{"formula": "TiPtSe₃Te", "sg": "P3m1", "case": "neutral hydrogen interstitial, 24-atom cell, from the pure elements", "xc": "HSE06+D3(BJ)", "remark": "doubtful: it includes the strain energy of another functional's geometry", "formation energy E_f [eV]": 0.83}
{"formula": "YRh₂As₂", "sg": "P4/nmm", "case": "neutral rhodium self-interstitial, 30-atom cell, from the pure elements", "xc": "HSE06", "remark": "doubtful: it includes the strain energy of another functional's geometry", "formation energy E_f [eV]": 1.29}